{"compound": "Ru on the Si site at the (011) twin boundary in MnP-type NiSi", "system": "number of solute atoms per unit GB area = 1.51 nm⁻²", "method": "PBEsol", "remark": "not checked against measurements", "lowest segregation energy relative to the same kind of site in bulk NiSi (negative if bound) [eV]": -0.15}